Simulation summary

amorphous InGaZnO4 of low density (4.75 g/cm³), O atom (bonded to 1 In, 1 Ga and 1 Zn; 3.34 Å from the defect) at interstitial H (charge +1; as a hydroxyl; nearest metals Zn at 2.6 Å, Zn at 2.6 Å and In at 3.1 Å)
functional: DFT (r2SCAN)
remark: such values missed their lab check; a learned potential made the glass
¹⁷O quadrupolar coupling constant C_Q: 4.11 MHz
EFG asymmetry parameter η: 0.26